DFT results

An ordered monolayer of the carboxylic acid C9H18O2 (R-COOH → RCOO* + H*, R = octyl, H* on a surface anion) on rutile SnO₂, clean (110) surface was studied in rev-vdW-DF2 (remark: this kind of calculation missed its lab check; sensitive to the slab's thickness; at one density or more, not every molecule is bonded to the surface; at one density or more, protons moved, so the layer isn't quite the equation's product), where its most stable coverage by energy per molecule (among 2.33, 3.11 and 4.66) equals 2.33 molecules/nm².

An ordered monolayer of the carboxylic acid C8H8O2 (R-COOH → RCOO* + H*, R = benzyl, H* on a surface anion) on bare m-ZrO₂(-111) surface was studied in r²SCAN+rVV10 on rev-vdW-DF2 geometries (remark: this kind of calculation missed its lab check), where its most favorable packing density by energy per molecule (2.25 or 4.51) equals 2.25 molecules/nm².

An ordered monolayer of the carboxylic acid C19H38O2 (R-COOH → RCOO* + ½ H2, R = octadecyl) on bare Co(0001) was studied in optB88-vdW on rev-vdW-DF2 geometries (remark: this kind of calculation missed its lab check), where its most stable coverage by energy per molecule (among 3.81, 4.76 and 5.44) equals 5.44 molecules/nm².

Within optB88-vdW on rev-vdW-DF2 geometries, an ordered monolayer of the carboxylic acid C8H8O2 (R-COOH → RCOO* + H*, R = benzyl, H* on a surface anion) on pristine (10-10) face of GaN (remark: this kind of calculation missed its lab check) is found to have a most stable coverage by energy per molecule (among 2.43, 3.04 and 4.06) of 2.43 molecules/nm².

Within BEEF-vdW on rev-vdW-DF2 geometries, an ordered monolayer of the phosphonic acid C6H7O3P (R-PO(OH)2 → RPO3* + H2, R = phenyl) on pristine Rh(111) (remark: this kind of calculation missed its lab check) is found to have a most stable coverage by energy per molecule (among 3.22, 4.02 and 4.6) of 4.02 molecules/nm².

An ordered monolayer of the carboxylic acid C7H6O2 (R-COOH → RCOO* + ½ H2, R = phenyl) on pristine Pd(111) was studied in BEEF-vdW on rev-vdW-DF2 geometries (remark: this kind of calculation missed its lab check; r2SCAN+rVV10's magnetism here may be an artefact; at one density or more, without spin, though the layer may be magnetic), where its most stable coverage by energy per molecule (among 3.81, 4.36 and 5.09) equals 3.81 molecules/nm².

Within rev-vdW-DF2, an ordered monolayer of the carboxylic acid C13H23F3O2 (R-COOH → RCOO* + ½ H2, R = 12,12,12-trifluorododecyl) on pristine (110) face of RuAl (remark: this kind of calculation missed its lab check; r2SCAN+rVV10's magnetism here may be an artefact) is found to have a most favorable packing density by energy per molecule (3.19 or 3.99) of 3.99 molecules/nm².

An ordered monolayer of the carboxylic acid C13H10O2 (R-COOH → RCOO* + H*, R = biphenyl-4-yl, H* on a surface anion) on rutile TiO₂, clean (110) surface was studied in optB88-vdW on rev-vdW-DF2 geometries (remark: this kind of calculation missed its lab check; sensitive to the slab's thickness; at one density or more, not every molecule is bonded to the surface; at one density or more, protons moved, so the layer isn't quite the equation's product), where its most stable coverage by energy per molecule (among 2.61, 3.49 and 5.23) equals 2.61 molecules/nm².

An ordered monolayer of the phosphonic acid C10H6F17O3P (R-PO(OH)2 → RPO3H* + H*, R = 1H,1H,2H,2H-perfluorodecyl, H* on a surface anion) on adsorbate-free wurtzite-structure ZnO(10-10) was studied in optB88-vdW on rev-vdW-DF2 geometries (remark: this kind of calculation missed its lab check), where its most stable coverage by energy per molecule (among 1.99, 2.39 and 2.98) equals 2.98 molecules/nm².

An ordered monolayer of the amine C4H11N (R-NH2 → RNH2*, R = butyl) on pristine Au(111) was studied in BEEF-vdW on rev-vdW-DF2 geometries (remark: this kind of calculation missed its lab check; without the herringbone reconstruction; at one density or more, not every molecule is bonded to the surface), where its most stable coverage by energy per molecule (among 3.92, 4.58 and 5.49) equals 5.49 molecules/nm².

An ordered monolayer of the thiol C11H22S (R-SH → RS* + ½ H2, R = undec-10-enyl) on pristine Ag(111) was studied in r²SCAN+rVV10 on rev-vdW-DF2 geometries (remark: this kind of calculation missed its lab check; without the metal adatoms that real thiolates bind), where its most stable coverage by energy per molecule (among 3.97, 4.63 and 5.56) equals 4.63 molecules/nm².

An ordered monolayer of the phosphonic acid C6H6F9O3P (R-PO(OH)2 → RPO3H* + H*, R = 1H,1H,2H,2H-perfluorohexyl, H* on a surface anion) on pristine (10-10) face of AlN was studied in r²SCAN+rVV10 on rev-vdW-DF2 geometries (remark: this kind of calculation missed its lab check; at one density or more, protons moved, so the layer isn't quite the equation's product), where its most stable coverage by energy per molecule (among 2.16, 2.59 and 3.24) equals 2.16 molecules/nm².